Computed values

LAK + Boltzmann transport with a constant mean free path run on Ni3CdN [Pm-3m], r2SCAN-relaxed structure (remark: the same calculation in r2SCAN missed its lab check; the mean Hall coefficient's sign depends on the scattering that is assumed) finished: ordinary Hall coefficient R0 in the weak-field limit at 295 K (negative for electron-like carriers) = 1.00 ×10⁻¹⁰ m³/C
LAK + Boltzmann transport with a constant relaxation time run on pyrite-type RhSe2, r2SCAN-relaxed structure (remark: the same calculation in r2SCAN missed its lab check on Hall coefficients for a constant mean free path) finished: ordinary Hall coefficient R0 in the weak-field limit at 295 K (negative for electron-like carriers) = -2.60 ×10⁻¹⁰ m³/C